DFT results

We ran MS2 on ScHf2Nb [Pmm2] (biaxial ε∥ = -1%, (001) plane) and found that its atomic volume is 21 Å^3/atom. We ran PET-MAD-S 1.6 (machine-learned potential) on AuGaAl2Sb4 [Cm] and found that its E_f is -0.1 eV atom⁻¹. When InGa2AlSb4 [Pmm2] (at 4 GPa) is calculated with r2SCAN, the softest optical mode frequency at q = 0 (negative if unstable) is 37.00 cm-1. We ran GLLB-SC on an atomically thin sheet of In4Se3S and found that its effective mass of electrons is 0.23 m_e.